Calculated properties

Q: What does PBE0 give for the vacancy-Hf pair (V(La)–Hf(La)) in hexagonal La2O3 (space group P-3m1, #164) (remark: the host may rearrange around v_La(-1))?
A: The E_bind for (Hf(La)-V(La))^0 from Hf(La)^+1 + V(La)^-1 (positive = bound) is 0.92 eV.

Q: What does hybrid DFT (HSE06) give for a missing Zn atom in BaO2Se2SrZn2 (space group P3m1, #156) (1c site (2/3, 1/3, 0.77))?
A: The (0/−2) charge transition level above the VBM is 1.50 eV and the (0/−2) charge transition level below the CBM is 1.63 eV.